{"formula": "trigonal In6NP4As", "sg": "P3m1", "xc": "r2SCAN meta-GGA", "length of lattice vector a [Å]": 4.097, "c-axis length [Å]": 20.14, "ρ_calc [g/cm³]": 5.113, "mean nearest-neighbour (NN) spacing [Å]": 2.468}